At the SevenNet-0 (machine-learned potential) level, the (010) surface of HfSn3O8 (space group Cmmm) (6.9 Å film) shows a surface formation energy of 0.90 J/m2.
At the PBE level, the (010) surface of Fe3Co (space group Cmmm) (4.0 Å film) shows a magnetization M of 2.47 Bohr magnetons per atom.
According to PBE+U, Sr2HfTiO6 (space group Fm-3m) (remark: doubtful: it includes the strain energy of another functional's geometry) has a SrTiO3–SrHfO3 mixing energy (Pm-3m endmembers as reference) of 2.608 meV atom⁻¹.
At the PBE level, neutral V_Cs in hexagonal CsMgCl3 (space group P6_3/mmc) (30 atoms per supercell, pure elements as reference) shows a formation enthalpy of 5.42 eV.
According to PET-OMat-S (machine-learned potential), Ga5Al2As3Sb4 (space group R3m) has an enthalpy of formation of -0.20 eV per atom.
At the PBEsol level, the Sc4InN5(100) surface (space group C2/m) (4.6 Å thick film) shows a surface formation energy of 3.38 J/m2.
At the LDA level, In3AlGa2N6 (space group Cm) (remark: doubtful: it includes the strain energy of another functional's geometry) shows an InGaN2–InAlN2 mixing energy (Cm endmembers as reference) of -1.883 meV atom⁻¹.
At the revPBE+D3(BJ) level, a 2D slab of CdCl2-type MgCl2 (thickness 1 layer) (remark: doubtful: it includes the strain energy of another functional's geometry) shows an enthalpy of formation of -1.96 eV per atom.
According to PBEsol, a neutral Zr vacancy (site 2 of 2) in Zr4CrN5 (space group Immm) (30-atom cell) has an average outward breathing displacement of the defect's nearest neighbours of 0.072 Å and a greatest distance moved by any host atom of 0.163 Å.
According to r2SCAN, SnGeSb2Te5 (space group Cm) (remark: doubtful: it includes the strain energy of another functional's geometry) has an enthalpy of formation of -0.08 eV per atom.
According to PBEsol, neutral V_Ta in TaNbN2 (space group Imm2) (36 atoms per supercell, pure elements as reference) has a formation enthalpy of 4.06 eV.
At the HSE06 level, a 2D slab of MgCdCl4 (space group C2/m) (2-layer-thick film) shows a calculated lowest direct band-gap energy E_dir of 5.530 eV.
According to PBE, the Ba4BiSb(100) surface (space group I4mm) (8.0 Å thick film) has a vacuum work function of 2.59 eV.
According to r2SCAN, WS2 (space group P6_3/mmc) has a calculated max. energy gap near E_F of 0.998 eV and a calculated energy gap between occupied and unoccupied states of 0.998 eV. Experimentally, it has a band gap of 1.4 eV (2H, bulk, indirect).
At the r²SCAN+rVV10 level, Ca4SnPbO8 (space group P2/m) shows an enthalpy of formation of -2.61 eV per atom.
According to PBEsol, In6N5P (space group P3m1) has a unit-cell edge length a of 3.614 Å and a c lattice constant of 17.89 Å.
At the r2SCAN level, the Mg5Se2Te3(100) surface (space group C2/m) (13.7 Å thick film) shows an electron affinity χ of 3.67 eV.
At the HSE06@PBE level, the KMgSb(100) surface (space group P4/nmm) (9.7 Å thick film) shows a calculated lowest direct band-gap energy E_dir of 1.513 eV.
At the PBE level, Ta2NbCN2 (space group Amm2) shows a unit-cell edge length a of 2.927 Å, a length of lattice vector b of 9.222 Å, a c lattice constant of 5.222 Å, a mass density of 11.66 g/cm3, an average nearest-neighbor distance of 2.106 Å and a minimum interatomic distance of 2.060 Å.
At the rev-vdW-DF2 level, A15 Nb3Pb shows a DOS within ~0.4 eV of E_F of 1.231 states/eV per atom.
According to vdW-DF-C09, neutral V_As (site 2 of 2) in Cs3As5O9 (space group P31m) (34 atoms per supercell, pure elements as reference) (remark: doubtful: it includes the strain energy of another functional's geometry) has a formation enthalpy of 4.08 eV.
According to r2SCAN, a (10-10) slab of greenockite (CdS) (7.1 Å thick film) has a surface formation energy of 0.40 J/m2.
According to r²SCAN+D3(BJ), the In3Ga2P3As2(11-20) surface (space group R3m) (4.1 Å thick film) has a calculated lowest direct band-gap energy E_dir of 2.192 eV.
At the PBEsol level, the Li2CrF6(100) surface (space group P4_2/mnm) (9.1 Å thick film) shows an average nearest-neighbor distance of 1.808 Å, a film thickness (nucleus to nucleus) of 9.021 Å and a minimum interatomic distance of 1.705 Å.
At the PET-OMAD-S (machine-learned potential) level, the CaCdAsBr(11-20) surface (space group P-6m2) (4.8 Å thick film) shows a surface formation energy of 0.13 J/m2.
At the PBEsol level, the CsKPtCl3Br3(11-20) surface (space group R3m) (15.0 Å thick film) (remark: doubtful: it includes the strain energy of another functional's geometry) shows a surface formation energy of 0.11 J/m2.
According to PBE, the LiMnS2(11-20) surface (space group R-3m) (7.0 Å thick film) (remark: not the ground state) has an average nearest-neighbor distance of 2.382 Å, a film thickness (nucleus to nucleus) of 5.421 Å and a minimum interatomic distance of 2.322 Å.
According to PBEsol, the (010) surface of FeNiB (space group Ima2) (7.5 Å film) has a magnetization M of 0.79 Bohr magnetons per atom.
According to HSE06@PBE, the (001) surface of rutile GeO2 (space group P42/mnm) (4.4 Å film) has an electron affinity χ of 6.30 eV.
According to PET-OMat-S (machine-learned potential), the NiP(010) surface (space group Pbca) (6.9 Å thick film) has a surface formation energy of 0.80 J/m2.
According to PBEsol+D3, the HgMg2SeTe2(100) surface (space group Imm2) (6.7 Å thick film) (remark: doubtful: it includes the strain energy of another functional's geometry) has a surface formation energy of 0.51 J/m2.
According to PBEsol, the c-BN(110) surface (5.1 Å thick film) has a surface formation energy of 3.10 J/m2.